First-principles data

clean TiN(100), reaction Mo(CO)6 → Mo(CO)5* + CO* at a full inhibitor layer of pyridine (bound by pyridine → C5H4N* + ½ H2; 4.5 per nm²), 1.78 nm² supercell; optB88-vdW//r2SCAN+rVV10 (remark: not checked against measurements; from a constrained structure, not a true saddle; the inhibitors move aside, over an unknown barrier); transition-state energy relative to the separated reactants 3.83 eV; ΔE‡ shift of the TS level by the inhibitor (inhibited − uninhibited, best site on each) 4.64 eV
bare Cu(111), dimethylbis(methylcyclopentadienyl)hafnium adsorbed on a full inhibitor layer of butanethiol (bound by BuSH → C4H9S* + ½ H2; 6.1 per nm²), 1.48 nm² cell; rev-vdW-DF2//r2SCAN+rVV10 (remark: not checked against measurements); adsorption energy for molecular (undissociated) adsorption, negative if favourable -0.45 eV
hydroxylated rutile SnO$_{2}$(110) with terminal and bridging OH at 4.7 and 4.7 per nm² respectively, reaction O-H* + HfCl4 → O-HfCl3* + HCl at a full inhibitor layer of (dimethylamino)trimethylsilane (bound by SiMe3(NMe2) + H* → SiC3H9* + C2H7N; 2.3 per nm²), lateral cell area 1.29 nm², under 10 Pa of gas; transition-state theory on HSE06-D3(BJ)//r2SCAN+rVV10 (remark: not checked against measurements; from a constrained structure, not a true saddle; sensitive to the slab's thickness; with estimated vibrations); log10(k/s⁻¹) from the adsorbed state at 250 °C -3.0
a-HfO$_{2}$ with a surface OH coverage of 6.7 per nm², HfCl4 adsorbed on a full inhibitor layer of isopropanol (bound by iPrOH + OH* → C3H7O* + H2O; 5.0 per nm²), 1.19 nm² supercell; transition-state theory on HSE06-D3(BJ)//r2SCAN+rVV10 (remark: not checked against measurements; one patch of a glass that a learned potential made; with estimated vibrations); base-10 logarithm of the rate constant for desorption of the intact molecule in s⁻¹ at 150 °C 10.9; base-10 logarithm of the rate constant for desorption of the intact molecule in s⁻¹ at 250 °C 12.0; base-10 logarithm of the rate constant for desorption of the intact molecule in s⁻¹ at 350 °C 12.7
W(110) with a (2×1) array of threefold-coordinated O adatoms at a coverage of 0.5 ML, reaction MoCl5 → MoCl4* + Cl* at a full inhibitor layer of (dimethylamino)trimethylsilane (bound by SiMe3(NMe2) → SiC3H9* + C2H6N*; 1.2 per nm²), less one molecule per cell,, 1.70 nm² supercell; r2SCAN+rVV10 (remark: not checked against measurements; from a constrained structure, not a true saddle); transition-state energy relative to the separated reactants -3.27 eV; E$_{a}$ from the adsorbed state 0.48 eV
a-SiO$_{2}$ with a surface OH coverage of 4.1 per nm², reaction O-H* + Mo(MeCp)(CO)2(NO) → O-Mo(CO)2(NO)* + MeCpH (Mo(MeCp)(CO)2(NO) = dicarbonyl(methylcyclopentadienyl)(nitrosyl)molybdenum) at a full inhibitor layer of (dimethylamino)trimethylsilane (bound by SiMe3(NMe2) + H* → SiC3H9* + C2H7N; 2.8 per nm²), less one molecule per cell,, lateral cell area 1.45 nm², under 10 Pa of gas; transition-state theory on ωB97M-V//r2SCAN+rVV10 (remark: not checked against measurements; from a constrained structure, not a true saddle; includes a rearrangement of the surface; one patch of a glass that a learned potential made; the slab has a lower form; with estimated vibrations); log10 k$_{r}$ (reverse reaction, k$_{r}$ in s⁻¹) at 250 °C 9.0
bare cubic TaN(100), distorted, reaction HfCp2Cl2 → Hf(C5H5)Cl2* + C5H5* (HfCp2Cl2 = dichlorobis(cyclopentadienyl)hafnium), 1.54 nm² supercell; r2SCAN+rVV10 (remark: this method missed its lab check on barriers; a higher saddle may lie on the way; a structure isn't fully relaxed; its electronic state is in doubt; the ideal slab's distortion is peculiar to this cell; the saddle covers only part of the step); E$_{a}$ from the adsorbed state 0.55 eV
hydroxylated hexagonal La$_{2}$O$_{3}$(0001) (10.0 OH/nm²), tricarbonyl(trimethylenemethane)ruthenium adsorbed on a full inhibitor layer of butanethiol (bound by BuSH + OH* → C4H9S* + H2O; 5.8 per nm²), 1.20 nm² supercell; HSE06-D3(BJ)//r2SCAN+rVV10 (remark: not checked against measurements; the slab has a lower form; the surface has many forms, and lower ones may exist); adsorption energy for molecular (undissociated) adsorption, negative if favourable -0.32 eV
bare Ru(0001) surface, reaction C3H7O* + H2 → iPrOH + H* at a full inhibitor layer of isopropanol (bound by iPrOH → C3H7O* + ½ H2; 3.8 per nm²), 1.57 nm² supercell; optB88-vdW//r2SCAN+rVV10 (remark: r2SCAN+rVV10 missed its lab check on layers' densities and losses); ΔE$_{rxn}$ (separated reactants → adsorbed products) -0.23 eV; reaction energy from the separated reactants to the separated products 0.52 eV; ΔE$_{des}$ (gaseous product) 0.75 eV
a-Si$_{3}$N$_{4}$ with 4.3 NH$_{2}$/nm² and 4.3 NH/nm², reaction N-H* + Ni(dmap)2 → N-Ni(dmap)* + Hdmap (Ni(dmap)2 = bis(1-dimethylamino-2-propoxo)nickel), 2.33 nm² supercell; ωB97M-V//r2SCAN+rVV10 (remark: not checked against measurements; a structure isn't fully relaxed; its edge-sharing tetrahedra may be unusually reactive; one patch of a glass that a learned potential made; the slab has a lower form); ΔE$_{rxn}$ (separated reactants → adsorbed products) -0.30 eV
amorphous TiO2 with 4.1 OH per nm², carrying the product of Ru(acac)2(CO)2 → Ru(acac)2(CO)* + CO, reaction Ru(acac)2(CO)* + H2 → RuH(acac)(CO)* + Hacac, 1.46 nm² cell, gas at 10 Pa; transition-state theory on optB88-vdW//r2SCAN+rVV10 (remark: not checked against measurements; one patch of a glass that a learned potential made); log10 of the net rate per site in s⁻¹ at 150 °C, for this reaction in the absence of competing ones -10.4; log10 of the net rate per site in s⁻¹ at 250 °C, for this reaction in the absence of competing ones -8.1; log10 of the net rate per site in s⁻¹ at 350 °C, for this reaction in the absence of competing ones -6.5; log10 of the net rate per site in s⁻¹ at 450 °C, for this reaction in the absence of competing ones -5.3
hydrogen-passivated Si$_{0.5}$Ge$_{0.5}$(100)-(2×1) surface with a single H on every dimer atom, reaction Si-H* + Hf(NEtMe)4 → Si-NEtMe* + HfH(NEtMe)3 (Hf(NEtMe)4 = tetrakis(ethylmethylamido)hafnium), 1.22 nm² supercell; r2SCAN+rVV10 (remark: not checked against measurements; one random arrangement of the alloy); ΔE$_{rxn}$ (separated reactants → adsorbed products) -0.46 eV; reaction energy from the separated reactants to the separated products 0.34 eV; ΔE$_{des}$ (gaseous product) 0.80 eV
disordered RuO2 layer on Ru(0001), with 3.8 OH per nm² (a model of ruthenium's native oxide), reaction O-H* + HfCpCl3 → O-Hf(C5H5)Cl2* + HCl (HfCpCl3 = trichloro(cyclopentadienyl)hafnium), 1.57 nm² cell; optB88-vdW//r2SCAN+rVV10 (remark: r2SCAN+rVV10 missed its lab check on barriers; a higher saddle may lie on the way; its electronic state is in doubt; one patch of a glass that a learned potential made; other bonds change too); transition-state energy relative to the separated reactants -0.41 eV
bare Mo(110) surface, reaction Ru(cymene)(chd) → Ru(chd)* + cymene* (Ru(cymene)(chd) = (1,3-cyclohexadiene)(p-cymene)ruthenium), 1.12 nm² supercell; RPBE//r2SCAN+rVV10 (remark: r2SCAN+rVV10 missed its lab check on barriers; a higher saddle may lie on the way; crowded by its periodic images); transition-state energy relative to the separated reactants -0.09 eV
clean NiAl(110), reaction Hf(OtBu)4 → Hf(OtBu)3* + OtBu* (Hf(OtBu)4 = tetrakis(tert-butoxo)hafnium), 0.92 nm² supercell; RPBE//r2SCAN+rVV10 (remark: not checked against measurements); ΔE$_{rxn}$ (separated reactants → adsorbed products) 3.67 eV
a-Al$_{2}$O$_{3}$ with a surface OH coverage of 7.2 per nm², reaction Ru(acac)2(CO)2 → Ru(acac)2(CO)* + CO (Ru(acac)2(CO)2 = bis(acetylacetonato)dicarbonylruthenium), 2.22 nm² supercell; HSE06-D3(BJ)//r2SCAN+rVV10 (remark: not checked against measurements; one patch of a glass that a learned potential made; the slab has a lower form); reaction energy from the separated reactants to the separated products -0.11 eV